NbMoC2 (P-3m1) was studied in r2SCAN, where its density of states within about 0.4 eV of the Fermi level equals 0.590 states/eV per atom.
Within PBE, ordered Mg0.625Hg0.375 (P63/mcm) is found to have a density of states within about 0.4 eV of the Fermi level of 0.317 states/eV per atom.
Within optB88-vdW, a Cl atom occupying a S lattice site (site 2 of 6) in MoNbS3Se (P3m1) (x_Cl = 16.7%) is found to have a density of states within about 0.4 eV of the Fermi level of 0.567 states/eV per atom.
A neutral vacant Se site in 1T-TiSe2 (cell size N_atoms = 27) was studied in vdW-DF-cx, where its density of states within about 0.4 eV of the Fermi level equals 0.401 states/eV per atom.
Within r2SCAN, a neutral vacant C site in NbTiC2 (R-3m) (cell size N_atoms = 28) is found to have a density of states within about 0.4 eV of the Fermi level of 0.271 states/eV per atom.
Within r2SCAN, a neutral Al vacancy in Nb6AlSiC4 (P-6m2) (48-atom cell) is found to have a density of states within about 0.4 eV of the Fermi level of 0.377 states/eV per atom.
Ta substituting for Zr (next to 6 N) in Zr3CN2 (P-3m1) (1 in 12) was studied in optB88-vdW, where its density of states within about 0.4 eV of the Fermi level equals 0.296 states/eV per atom.
A neutral Mn-on-B antisite in MnB2 (P6/mmm) (24-atom cell) was studied in PBEsol, where its density of states within about 0.4 eV of the Fermi level equals 0.485 states/eV per atom, its spin polarisation near the Fermi level equals 1.46 %, its net spin moment of the cell equals 3.624 μB and its largest spin moment on one atom equals 1.923 μB.
A Sb atom occupying a Nb lattice site in NbTaCN (R3m) (1 in every 7 substituted) was studied in LAK, where its density of states within about 0.4 eV of the Fermi level equals 0.279 states/eV per atom.
PdRuSi4 (R-3m) was studied in SCAN (remark: doubtful), where its density of states within about 0.4 eV of the Fermi level equals 0.343 states/eV per atom.
Within PBEsol, a Fe atom occupying a Ru lattice site in RuCo3 (P63/mmc) (1 in every 6 substituted) is found to have a density of states within about 0.4 eV of the Fermi level of 1.395 states/eV per atom, a spin polarisation near the Fermi level of 15.55 %, a net spin moment of the cell of 19.77 μB and a largest spin moment on one atom of 2.522 μB.
Ni substituting for Co in Ir2CoAl (P-3m1) (1 in 8) was studied in LDA, where its density of states within about 0.4 eV of the Fermi level equals 0.908 states/eV per atom, its spin polarisation near the Fermi level equals 1.01 %, its net spin moment of the cell equals 0.762 μB and its largest spin moment on one atom equals 1.651 μB.
Within PBEsol, a neutral vacant Si site (next to 3 C) in CSi3 (P3m1) (cell size N_atoms = 36) is found to have a density of states within about 0.4 eV of the Fermi level of 0.143 states/eV per atom.
MoHfN2 (P-6m2) was studied in revPBE, where its density of states within about 0.4 eV of the Fermi level equals 0.277 states/eV per atom.
Within r2SCAN, a neutral Cl-on-N antisite in Cu2ScN2Cl (P-6m2) (cell size N_atoms = 24) is found to have a density of states within about 0.4 eV of the Fermi level of 0.669 states/eV per atom.
Within rev-vdW-DF2, a neutral Ta-on-Nb antisite (site 2 of 2) in TiNb2TaC4 (P2/m) (32-atom cell) is found to have a density of states within about 0.4 eV of the Fermi level of 0.338 states/eV per atom.